{"formula": "NaMgSb", "sg": "No. 129", "case": "+2% [110] uniaxial strain, lateral dimensions fixed", "xc": "PET-OMAD-S+D3(BJ) (machine-learned potential)", "energy difference ΔE with respect to the unstrained lattice [meV/atom]": 1.620, "σ (uniaxial, tension positive) [GPa]": 1.001}
{"formula": "Fe2Co3", "sg": "No. 156", "case": "-2% uniaxial deformation along [0001]", "xc": "EAM (force field)", "energy difference ΔE with respect to the unstrained lattice [meV/atom]": 3.868, "σ (uniaxial, tension positive) [GPa]": -5.530}